Calculated properties

formula	case	method	remark	trap energy above the o-Hf0.5Zr0.5O2 valence band maximum, 0/-2 transition [eV]
O vacancy with 2 Al in place of Zr and Hf beside it near the interface of orthorhombic Hf0.5Zr0.5O2(100) on amorphous SiO2	0.7 Å beyond interface 1, inside orthorhombic Hf0.5Zr0.5O2	r²SCAN	one site in one model; one charge is only metastable; includes a wider rearrangement of the stack; the same calculation in HSE06 missed its lab check	4.62